r2SCAN+rVV10 predicts that CrB-type ZrNi has a magnetization M of 0.00 μ_B/atom.

r2SCAN+U predicts that DyNiO3 (space group P21/c) (remark: 4f moments left out) has a max. atomic moment of 1.47 Bohr magnetons, a μ0M of 0.22 T and a lowest energy among non-FM spin configurations, referenced to FM of 29 meV per magnetic atom.

DFT (r2SCAN) gives CsBH4 (space group F-43m) a magnetization M of 0.00 μ_B/atom.

hybrid DFT (HSE06) gives Ba2PtH4 (space group I4/mmm) a calculated band gap Eg of 2.38 eV.

DFT (r2SCAN) gives Zr3NbCdAl2 (space group Pmmm) a calculated band gap Eg of 0.00 eV.

DFT (r2SCAN) gives ZrNbRu2 (space group Fm-3m) a max. atomic moment of 0.18 Bohr magnetons, a μ0M of 0.05 T, a spin polarization ratio at the Fermi energy (absolute value) of 41 % and a lowest energy among non-FM spin configurations, referenced to FM of 3.7 meV per magnetic atom.

r2SCAN+rVV10 predicts that Ta8HgSe (space group P4/nmm) (no spin) has a formation enthalpy of -0.11 eV/atom.

r2SCAN+U predicts that CdNi2O3 (space group P-3m1) has a V/N of 10.4 Å^3/atom.